Computed values

r²SCAN run on Y2Co2RhSn (C2/m) (remark: doubtful: it relaxed to a cell whose proportions differ from the given one's by over 8%) finished: formation energy = -0.43 eV per atom
SevenNet-l3i5 (machine-learned potential) run on BaAu4ZnIn (I-4m2, tetragonal) finished: lowest optical phonon at the zone centre (negative if imaginary) = -36.19 cm⁻¹
GGA-PBEsol run on BaGa2O4 (barium gallate) (I41/a, tetragonal) finished: theoretical smallest direct gap = 1.835 eV
HSE run on AuZnAl4 (I41/amd) finished: theoretical band gap = 0.00 eV
GGA-PBEsol run on BaAlIn3 (I4mm, tetragonal) (remark: doubtful) finished: Drude plasma energy (along c) = 2.590 eV
DFT-LDA run on CoAl2 (I4/mmm, tetragonal) finished: lowest optical phonon at the zone centre (negative if imaginary) = 236.9 cm⁻¹
r²SCAN run on ZnSnSSe (Cm) finished: shear modulus (Hill average) = 7.00 GPa, Young's modulus (Hill average) = 16.34 GPa, Poisson's ratio (Hill average) = 0.167, longitudinal speed of sound in a polycrystal = 2.056 km/s, transverse speed of sound in a polycrystal = 1.300 km/s
HSE run on PtNi2Zn (I-4m2, tetragonal) (remark: without LO-TO splitting) finished: highest zone-center phonon frequency = 241 cm⁻¹
HSE run on TaWNiCu (Pmmm) finished: volume = 13.9 Å³ per atom
HISS run on TiPd2Sb (P4/mmm) (remark: without LO-TO splitting) finished: highest zone-center phonon frequency = 250 cm⁻¹
SevenNet-l3i5 (machine-learned potential) run on CaB2HfO6 (R-3c, rhombohedral) (remark: without LO-TO splitting) finished: highest zone-center phonon frequency = 1201 cm⁻¹
GGA-PBEsol run on Rb2TiCl4Br2 (I4/mmm, tetragonal), +1.6% (001) biaxial strain finished: energy relative to the unstrained cell = 0.837 meV/atom, mean in-plane stress, positive in tension = 0.282 GPa